Crystal, Space group, Theory, Result
PdZnAgF6, C2/c, DFT (r2SCAN), √⟨u_a²⟩ of Ag at 298 K 0.133 Å; square root of the b-axis mean-square displacement of Ag at 298 K 0.120 Å; rms thermal displacement of Ag atoms parallel to c at 298 K 0.110 Å; √⟨u_a²⟩ of Zn at 298 K 0.110 Å; square root of the b-axis mean-square displacement of Zn at 298 K 0.104 Å; rms thermal displacement of Zn atoms parallel to c at 298 K 0.144 Å
Pt2ZnNa2O6, C2/m, DFT (r2SCAN), √⟨u_a²⟩ of Na at 298 K 0.116 Å; square root of the b-axis mean-square displacement of Na at 298 K 0.113 Å; rms thermal displacement of Na atoms parallel to c at 298 K 0.098 Å; √⟨u_a²⟩ of Zn at 298 K 0.071 Å; square root of the b-axis mean-square displacement of Zn at 298 K 0.071 Å; rms thermal displacement of Zn atoms parallel to c at 298 K 0.095 Å
AlFeCuO4, P21, r2SCAN+U, √⟨u_a²⟩ of Al at 298 K 0.063 Å; square root of the b-axis mean-square displacement of Al at 298 K 0.071 Å; rms thermal displacement of Al atoms parallel to c at 298 K 0.066 Å; √⟨u_a²⟩ of O at 298 K 0.073 Å; square root of the b-axis mean-square displacement of O at 298 K 0.086 Å; rms thermal displacement of O atoms parallel to c at 298 K 0.078 Å
Rb3PO4, Pnma, DFT (r2SCAN), √⟨u_a²⟩ of O at 298 K 0.135 Å; square root of the b-axis mean-square displacement of O at 298 K 0.143 Å; rms thermal displacement of O atoms parallel to c at 298 K 0.150 Å
ZnAlPSe, R3m, DFT (r2SCAN), rms thermal displacement of Se atoms parallel to c at 298 K 0.084 Å; Se RMS displacement ⊥ c at 298 K 0.092 Å
SrLiSb, Pnma, r2SCAN+rVV10, √⟨u_a²⟩ of Li at 298 K 0.167 Å; square root of the b-axis mean-square displacement of Li at 298 K 0.124 Å; rms thermal displacement of Li atoms parallel to c at 298 K 0.128 Å; √⟨u_a²⟩ of Sr at 298 K 0.099 Å; square root of the b-axis mean-square displacement of Sr at 298 K 0.104 Å; rms thermal displacement of Sr atoms parallel to c at 298 K 0.112 Å
YAsS, Pnma, DFT (r2SCAN), √⟨u_a²⟩ of Y at 298 K 0.080 Å; square root of the b-axis mean-square displacement of Y at 298 K 0.072 Å; rms thermal displacement of Y atoms parallel to c at 298 K 0.073 Å; √⟨u_a²⟩ of As at 298 K 0.081 Å; square root of the b-axis mean-square displacement of As at 298 K 0.079 Å; rms thermal displacement of As atoms parallel to c at 298 K 0.078 Å
Ga2GeO5, Cmcm, DFT (r2SCAN), √⟨u_a²⟩ of Ga at 298 K 0.062 Å; square root of the b-axis mean-square displacement of Ga at 298 K 0.072 Å; rms thermal displacement of Ga atoms parallel to c at 298 K 0.076 Å; √⟨u_a²⟩ of Ge at 298 K 0.059 Å; square root of the b-axis mean-square displacement of Ge at 298 K 0.065 Å; rms thermal displacement of Ge atoms parallel to c at 298 K 0.057 Å
IrCuSiS4, Imma, DFT (r2SCAN), √⟨u_a²⟩ of Si at 298 K 0.069 Å; square root of the b-axis mean-square displacement of Si at 298 K 0.077 Å; rms thermal displacement of Si atoms parallel to c at 298 K 0.064 Å; √⟨u_a²⟩ of S at 298 K 0.066 Å; square root of the b-axis mean-square displacement of S at 298 K 0.065 Å; rms thermal displacement of S atoms parallel to c at 298 K 0.064 Å
Ca2SnO4, Imma, DFT (r2SCAN), √⟨u_a²⟩ of O at 298 K 0.080 Å; square root of the b-axis mean-square displacement of O at 298 K 0.087 Å; rms thermal displacement of O atoms parallel to c at 298 K 0.080 Å
LuYO2(O2), Cm, DFT (r2SCAN), √⟨u_a²⟩ of Lu at 298 K 0.062 Å; square root of the b-axis mean-square displacement of Lu at 298 K 0.061 Å; rms thermal displacement of Lu atoms parallel to c at 298 K 0.060 Å; √⟨u_a²⟩ of Y at 298 K 0.063 Å; square root of the b-axis mean-square displacement of Y at 298 K 0.060 Å; rms thermal displacement of Y atoms parallel to c at 298 K 0.061 Å
Al12CoFe, Amm2, DFT (r2SCAN), √⟨u_a²⟩ of Al at 298 K 0.109 Å; square root of the b-axis mean-square displacement of Al at 298 K 0.080 Å; rms thermal displacement of Al atoms parallel to c at 298 K 0.104 Å
AgZr5Sb3, P63/mcm, DFT (r2SCAN), rms thermal displacement of Zr atoms parallel to c at 298 K 0.074 Å; Zr RMS displacement ⊥ c at 298 K 0.073 Å; rms thermal displacement of Ag atoms parallel to c at 298 K 0.082 Å; Ag RMS displacement ⊥ c at 298 K 0.085 Å; rms thermal displacement of Sb atoms parallel to c at 298 K 0.077 Å; Sb RMS displacement ⊥ c at 298 K 0.071 Å
TaMgLaSrO6, Pc, DFT (r2SCAN), √⟨u_a²⟩ of Mg at 298 K 0.069 Å; square root of the b-axis mean-square displacement of Mg at 298 K 0.068 Å; rms thermal displacement of Mg atoms parallel to c at 298 K 0.067 Å; √⟨u_a²⟩ of Ta at 298 K 0.057 Å; square root of the b-axis mean-square displacement of Ta at 298 K 0.057 Å; rms thermal displacement of Ta atoms parallel to c at 298 K 0.056 Å
stannite SnHgCu2Te4, -, r2SCAN+rVV10, rms thermal displacement of Cu atoms parallel to c at 298 K 0.145 Å; Cu RMS displacement ⊥ c at 298 K 0.137 Å; rms thermal displacement of Hg atoms parallel to c at 298 K 0.148 Å; Hg RMS displacement ⊥ c at 298 K 0.159 Å; rms thermal displacement of Sn atoms parallel to c at 298 K 0.109 Å; Sn RMS displacement ⊥ c at 298 K 0.115 Å
SrSn4Se8, R-3m, r2SCAN+rVV10, rms thermal displacement of Sr atoms parallel to c at 298 K 0.115 Å; Sr RMS displacement ⊥ c at 298 K 0.162 Å; rms thermal displacement of Sn atoms parallel to c at 298 K 0.165 Å; Sn RMS displacement ⊥ c at 298 K 0.107 Å; rms thermal displacement of Se atoms parallel to c at 298 K 0.146 Å; Se RMS displacement ⊥ c at 298 K 0.127 Å
PtY2Si3, P6/mmm, DFT (r2SCAN), rms thermal displacement of Y atoms parallel to c at 298 K 0.071 Å; Y RMS displacement ⊥ c at 298 K 0.078 Å; rms thermal displacement of Pt atoms parallel to c at 298 K 0.086 Å; Pt RMS displacement ⊥ c at 298 K 0.062 Å; rms thermal displacement of Si atoms parallel to c at 298 K 0.098 Å; Si RMS displacement ⊥ c at 298 K 0.065 Å
TbNaO2, I41/amd, DFT (r2SCAN), rms thermal displacement of Na atoms parallel to c at 298 K 0.197 Å; Na RMS displacement ⊥ c at 298 K 0.081 Å; rms thermal displacement of Tb atoms parallel to c at 298 K 0.067 Å; Tb RMS displacement ⊥ c at 298 K 0.066 Å; rms thermal displacement of O atoms parallel to c at 298 K 0.085 Å; O RMS displacement ⊥ c at 298 K 0.075 Å
Mn3CoO8, P63mc, r2SCAN+U, rms thermal displacement of Co atoms parallel to c at 298 K 0.051 Å; Co RMS displacement ⊥ c at 298 K 0.053 Å; rms thermal displacement of Mn atoms parallel to c at 298 K 0.061 Å; Mn RMS displacement ⊥ c at 298 K 0.051 Å; rms thermal displacement of O atoms parallel to c at 298 K 0.069 Å; O RMS displacement ⊥ c at 298 K 0.065 Å
V5RbS8, Cm, DFT (r2SCAN), √⟨u_a²⟩ of S at 298 K 0.081 Å; square root of the b-axis mean-square displacement of S at 298 K 0.078 Å; rms thermal displacement of S atoms parallel to c at 298 K 0.084 Å
CBBF (CsBe2(BO3)F2), R32, DFT (r2SCAN), rms thermal displacement of O atoms parallel to c at 298 K 0.161 Å; O RMS displacement ⊥ c at 298 K 0.065 Å; rms thermal displacement of F atoms parallel to c at 298 K 0.122 Å; F RMS displacement ⊥ c at 298 K 0.159 Å
CuAg3I4, I-42m, r2SCAN+rVV10, rms thermal displacement of Ag atoms parallel to c at 298 K 0.249 Å; Ag RMS displacement ⊥ c at 298 K 0.248 Å; rms thermal displacement of Cu atoms parallel to c at 298 K 0.204 Å; Cu RMS displacement ⊥ c at 298 K 0.208 Å; rms thermal displacement of I atoms parallel to c at 298 K 0.193 Å; I RMS displacement ⊥ c at 298 K 0.192 Å
potassium hypophosphite (KH2PO2), C2/c, DFT (r2SCAN), √⟨u_a²⟩ of K at 298 K 0.149 Å; square root of the b-axis mean-square displacement of K at 298 K 0.170 Å; rms thermal displacement of K atoms parallel to c at 298 K 0.151 Å; √⟨u_a²⟩ of H at 298 K 0.273 Å; square root of the b-axis mean-square displacement of H at 298 K 0.266 Å; rms thermal displacement of H atoms parallel to c at 298 K 0.261 Å
IrRu3O8, Immm, DFT (r2SCAN), √⟨u_a²⟩ of Ru at 298 K 0.043 Å; square root of the b-axis mean-square displacement of Ru at 298 K 0.049 Å; rms thermal displacement of Ru atoms parallel to c at 298 K 0.048 Å; √⟨u_a²⟩ of Ir at 298 K 0.041 Å; square root of the b-axis mean-square displacement of Ir at 298 K 0.045 Å; rms thermal displacement of Ir atoms parallel to c at 298 K 0.046 Å